DFT results

SevenNet-0 (machine-learned potential) predicts that tetragonal CuZr₂H₂ (I4/mmm) (in the Zr₂PdH₂ lattice) has a wavenumber of the lowest-lying optical phonon at the Brillouin zone centre (negative if imaginary) of 86.89 cm⁻¹.

rVV10 predicts that monoclinic NS (P2₁/c) (P = 3 GPa) (remark: doubtful: a label or description may not fit the structure that was computed) has a wavenumber of the lowest-lying optical phonon at the Brillouin zone centre (negative if imaginary) of 115.8 cm⁻¹.

DFT-PBEsol predicts that Ag2ZnPbS4 (I-4) (-1.5% biaxial strain in the (001) plane, other dimensions held) has a wavenumber of the lowest-lying optical phonon at the Brillouin zone centre (negative if imaginary) of 26.49 cm⁻¹.

DFT-HSE06 gives cubic Ga₃Ca₄LiN₆ (Im-3m) a wavenumber of the lowest-lying optical phonon at the Brillouin zone centre (negative if imaginary) of -147.0 cm⁻¹.

DFT-PBEsol gives tetragonal Ga₂Mo₂LaC (P4/mmm) a wavenumber of the lowest-lying optical phonon at the Brillouin zone centre (negative if imaginary) of 128.7 cm⁻¹.

DFT-PBEsol gives tetragonal ZnCs₂F₅ (P4/mmm) (+2% (001) biaxial strain, out-of-plane dimension fixed) a wavenumber of the lowest-lying optical phonon at the Brillouin zone centre (negative if imaginary) of 46.56 cm⁻¹.

DFT-r2SCAN predicts that BaNiO3 (P63mc) (+0.8% uniaxial strain along [1-100]) has a wavenumber of the lowest-lying optical phonon at the Brillouin zone centre (negative if imaginary) of 30.80 cm⁻¹, a mean high-frequency relative permittivity of 5.538 and a zero-frequency electronic refractive index (directional average) of 2.353.

PET-MAD-S 1.6 (machine-learned potential) gives orthorhombic TaNb₂MoC₄ (Pmmm) a wavenumber of the lowest-lying optical phonon at the Brillouin zone centre (negative if imaginary) of -135.9 cm⁻¹.

DFT-PBEsol predicts that tetragonal Mo₅Lu (P4/mmm) (+0.5% uniaxial strain parallel to [100]) has a wavenumber of the lowest-lying optical phonon at the Brillouin zone centre (negative if imaginary) of 71.66 cm⁻¹.

optPBE-vdW predicts that tetragonal CuCo₂MnN (P4/mmm) has a wavenumber of the lowest-lying optical phonon at the Brillouin zone centre (negative if imaginary) of 126.9 cm⁻¹.

MACE-MPA-0 (machine-learned potential) gives cubic Zr₃ScC (Pm-3m) (in the ScZr₃O lattice) a wavenumber of the lowest-lying optical phonon at the Brillouin zone centre (negative if imaginary) of 127.3 cm⁻¹.

DFT-r2SCAN predicts that rhombohedral AlInO₃ (R3m) (P = 3 GPa) has a wavenumber of the lowest-lying optical phonon at the Brillouin zone centre (negative if imaginary) of 191.1 cm⁻¹, a Tr(κL)/3 at 300 K of 33.98 W/mK, a κ_lat ⊥ c at 300 K of 36.39 W/mK, a c-axis κ_lat at 300 K of 29.17 W/mK and a Tr(κL)/3 at 300 K with zero isotopic mass variance of 34.05 W/mK.

PET-MAD-S 1.6 (machine-learned potential) predicts that ε-FeSi (P2₁3) (under biaxial strain of +1% in the (001) plane) has a wavenumber of the lowest-lying optical phonon at the Brillouin zone centre (negative if imaginary) of 201.2 cm⁻¹, a Tr(κL)/3 at 300 K of 15.15 W/mK and a Tr(κL)/3 at 300 K with zero isotopic mass variance of 15.37 W/mK. In experiments on unstrained FeSi (P213), the thermal conductivity is 10 W/(m K) (298 K).

GFN1-xTB (tight binding) gives Si5GeSn4 (I-4m2) (at 4 GPa) a wavenumber of the lowest-lying optical phonon at the Brillouin zone centre (negative if imaginary) of -45.01 cm⁻¹.

DFT-r2SCAN gives orthorhombic MgBaF₄ (Cmc2₁) a wavenumber of the lowest-lying optical phonon at the Brillouin zone centre (negative if imaginary) of 55.33 cm⁻¹, a mean high-frequency relative permittivity of 2.227 and a zero-frequency electronic refractive index (directional average) of 1.492. In the lab, it shows a refractive index of 1.4678 (at 532 nm, along c).

DFT-PBEsol gives cubic Zn₃MgS₄ (P-43m) (in the Zn₃CdS₄ lattice) (remark: doubtful: two programs disagree under PBEsol) a wavenumber of the lowest-lying optical phonon at the Brillouin zone centre (negative if imaginary) of 89.79 cm⁻¹.